Simulation summary

CuNb5 (space group P4/mmm); DFT-HSE06; volume per atom 16.9 A^3/atom
IrHfLiGe (space group F-43m), shear strain of +3% between the [001] and [110] directions; DFT-PBEsol; wavenumber of the lowest-lying optical phonon at the Brillouin zone centre (negative if imaginary) 155.6 cm⁻¹; direction-averaged optical dielectric constant 16.88; static refractive index n(0) averaged over directions 4.109
AlYB (space group Cmcm); DFT-r2SCAN; computed band-gap energy 0.00 eV
Cu2CoLa (space group R3m); DFT-r2SCAN; mean density of states in a window of roughly ±0.2 eV centred on E_F 0.831 states/eV per atom; mean Fermi speed 3.217 10⁵ m/s
ordered Ga0.5Al0.5N (space group Pmmn), at a pressure of 8 GPa; HSEsol; computed band-gap energy 3.67 eV
LaRhCo2 (space group R-3m); DFT-HSE06; formation energy from the elements -0.35 eV per atom
Al6PAs4Sb (space group P3m1), in the Ga6PAs4Sb lattice; HISS; computed smallest direct gap 1.687 eV
SnAg2BeTe3Se (space group P1); DFT-PBEsol; formation energy from the elements -0.19 eV per atom
Ag2SiS3 (space group Cc), at 8 GPa; DFT-HSE06; computed band-gap energy 2.72 eV
YPd6Si (space group P4/mmm); DFT-PBEsol; C33 225.6 GPa; C44 78.10 GPa; Voigt-Reuss-Hill Poisson ratio ν_VRH 0.370
hexagonal Sb2Te, under biaxial strain of +0.75% in the (10-10) plane; r2SCAN+D4; mean density of states in a window of roughly ±0.2 eV centred on E_F 0.068 states/eV per atom
chalcopyrite AlAgS2 (space group I-42d); rSCAN; formation energy from the elements -0.93 eV per atom
Au2YMg2 (space group I4/mmm); DFT-HSE06 (remark: without LO-TO splitting); highest Γ-point phonon frequency 330 cm⁻¹
KHO (space group P21); AFQMC; cohesive energy 3.447 eV per atom [observed: KHO (P21/m): cohesive energy = 980.82 kJ/mol (enthalpy of atomisation at 298 K)]
Hf8TeSeS2 (space group Imm2); SevenNet-l3i5 (machine-learned potential); K_0 110 GPa
Ag2Cu4La (space group I4/mmm); DFT-r2SCAN; mass density 8.700 g/cc; mean nearest-neighbour distance 2.568 Å; unit-cell parameter a 6.592 Å; cell parameter along the c axis 5.349 Å; average Cu-site bond length (9 nearest neighbors) 2.746 Å